compound & space group & method & remark & alloy formation enthalpy from the R-3m parent compounds Co2PtAl4 and Rh2PtAl4 [meV atom⁻¹] \\
\hline
Al8Co3Pt2Rh & Cm, no. 8 & TM & doubtful: it includes the strain energy of another functional's geometry & 4.724 \\